Calculated properties

compound; space group; case; functional; remark; result
hafnon (hafnium silicate); -; vacancy–boron defect pair (V_O–B_Si), spin-1/2 center with charge +2, near-Cs symmetry; hybrid DFT (HSE06); -; "total spin population on the B atoms -0.02 electrons; total spin population on the Hf atoms -0.01 electrons; total spin population on the O atoms 1.03 electrons; total spin population on the Si atoms 0.00 electrons"
bare Rh(111) substrate; -; ordered monolayer of the carboxylic acid C11H5F17O2 (R-COOH → RCOO* + ½ H2, R = 1H,1H,2H,2H-perfluorodecyl), grafting density 2.3 molecules/nm², 1 per simulation cell; optB88-vdW on rev-vdW-DF2 geometries; not checked against measurements; average reaction energy per adsorbate (uncoated surface and gas as reference, negative = favourable) -1.84 eV
single gold atom on the (100) face of silver; -; -; transition-state theory on r2SCAN+rVV10; this method missed its lab check on barriers; "site-to-site jump frequency per path along the easiest direction at 25 °C 17 s⁻¹; site-to-site jump frequency per path along the easiest direction at 100 °C 2800 s⁻¹; site-to-site jump frequency per path along the easiest direction at 250 °C 990000 s⁻¹; site-to-site jump frequency per path along the easiest direction at 400 °C 2.5e+07 s⁻¹"
single gold adatom at an A-type step, with its square microfacet, on Pd(111); -; -; DFT-PBEsol; -; "distance to the nearest Pd atom at the step's foot 2.68 Å; Bader atomic charge at the step foot -0.13 e; absolute Hirshfeld spin magnetic moment at the base of the step 0.00 μB"
the gas-phase oxidative addition Ru(chd)(CO)2 + HF → RuH(chd)F(CO)2; -; chd: 1,3-cyclohexadiene; PBE0-D3(BJ)//ωB97X-D3(BJ); the same calculation in ωB97M-V missed its lab check on transition metals' reaction enthalpies; 298 K reaction enthalpy -16.9 kJ/mol
tetragonal germanium dioxide; -; silicon–gallium defect pair (Si_Ge–Ga_Ge), charge -1, C2v symmetry, atom: the defect's Si, with 6 O as neighbours; RPBE at r2SCAN's lattice; -; highest local vibrational mode (LVM) frequency with only this atom allowed to move 579 1/cm
amorphous SiO2 with 2.1 OSiMe3 and 2.1 OH per nm²; -; recoil ejection of OH from the surface, kick along the outward normal to the group OH as a whole, which has 1 O-Si bond to the surface and whose O lies 4.09 Å below the highest atom, 1.45 nm² cell at 0 K, one trajectory after a recoil of 8.33 eV; r2SCAN molecular dynamics; "may be off, as the trajectory didn't conserve energy well; a learned potential made the glass"; "E_kin,⊥(OH) at t = 200.13 fs 0.02 eV; E_kin,⊥(OH) at t = 288.63 fs 0.04 eV; E_kin,⊥(OH) at t = 366.63 fs 0.04 eV; E_kin,⊥(OH) at t = 428.13 fs 0.07 eV; E_kin,⊥(OH) at t = 486.63 fs 0.06 eV; E_kin,⊥(OH) at t = 557.13 fs 0.04 eV"
wurtzite AlN; P63mc; Ti on Al's site next to interstitial H, net spin 0 μB at charge +2 and 1 μB at charge +1, in a metastable form at charge +2; DD-r2SCAN; "one charge is never the lowest (negative U); the pair isn't bound at some charges; such values missed their lab check"; "Franck–Condon relaxation energy in charge state +2 after a vertical transition from charge state +1 0.96 eV; S (q = +2, from the q = +1 geometry) 13; effective phonon energy ħΩ in charge state +2, along the +2/+1 configuration coordinate 67 meV; Franck–Condon relaxation energy in charge state +1 after a vertical transition from charge state +2 0.97 eV; S (q = +1, from the q = +2 geometry) 14; effective phonon energy ħΩ in charge state +1, along the +2/+1 configuration coordinate 62 meV"